[r²SCAN ΔSCF on r²SCAN+rVV10 geometries] amorphous HfO2 with 6.7 OH groups/nm², surface Hf atom (bonded to 6 O, and to O of the adsorbate; 3.3 Å below the adsorbate-free surface's top heavy atom) beside intact adsorbed Co(CO)3(NO), coverage 0.84 per nm² (remark: its lab check passed, but had no case like this; one small patch, and a learned potential made the glass; less sure for a transition metal in a compound): Hf 4f7/2 initial-state shift vs. the substrate line = 0.21 eV
[r²SCAN ΔSCF on r²SCAN+rVV10 geometries] clean InAs(110) surface, Hf atom (in Cl3Hf; bonded to 3 Cl, and to As of the surface) of the adsorbed product of the step HfCl4 → HfCl3* + Cl*, coverage 0.64 per nm² (remark: not checked against measurements; the product may have lower forms; less sure for a transition metal in a compound): initial-state contribution to the Hf 4f7/2 core-level shift relative to Hf bonded to 4 Cl in gas-phase HfCl4 = -0.01 eV